Simulation summary

Calculations on Rh5GaS8 (#22) with r2SCAN+rVV10 yield a N(E) within ~0.4 eV of EF of 0.490 states/eV per atom.
With DFT (LDA), we obtain for AgPd5Cd2 (#139) a N(E) within ~0.4 eV of EF of 0.643 states/eV per atom.
Calculations on N substituting for O (N_{O}) (site 2 of 6) in MoW2O8 (#38) (6.25% N) with DFT (r2SCAN) yield a N(E) within ~0.4 eV of EF of 0.189 states/eV per atom.
Calculations on a neutral Au antisite on the Cu site (Au_{Cu}) in AuCu (#51) (32-atom cell) with hybrid DFT (HSE06) yield a N(E) within ~0.4 eV of EF of 0.217 states/eV per atom.
Calculations on IrAlO4 (#109) with hybrid DFT (HSE06) yield a N(E) within ~0.4 eV of EF of 0.168 states/eV per atom.
Calculations on Al substituting for Ge (Al_{Ge}) in BaAu3Ge (#12) (1 in 6) with DFT (r2SCAN) yield a N(E) within ~0.4 eV of EF of 0.349 states/eV per atom.
With r2SCAN+rVV10, we obtain for a neutral missing N atom (V_{N}) in ordered Ta0.5Nb0.5N (#164) (36-atom cell) a N(E) within ~0.4 eV of EF of 0.358 states/eV per atom.
Calculations on AuAg (#74) with DFT (PBEsol) yield a N(E) within ~0.4 eV of EF of 0.270 states/eV per atom.
With DFT (r2SCAN), we obtain for Y3PtNi8 (#8) a N(E) within ~0.4 eV of EF of 0.930 states/eV per atom.
Calculations on As substituting for Al (As_{Al}) in D0c Pt3Al (1 in 8) with hybrid DFT (HSE06) yield a N(E) within ~0.4 eV of EF of 0.376 states/eV per atom.
With optB88-vdW, we obtain for Ba2Mg3Si4 (#2) a N(E) within ~0.4 eV of EF of 0.239 states/eV per atom.
With DFT (PBEsol), we obtain for a neutral manganese-on-yttrium antisite defect in Co4MnY (F-43m, No. 216) (24-atom simulation cell) a N(E) within ~0.4 eV of EF of 1.116 states/eV per atom, a spin polarization near EF of -51.68 %, a total spin magnetic moment of the cell of 41.59 μ_B and a maximum spin magnetic moment on a single atom of 3.625 μ_B.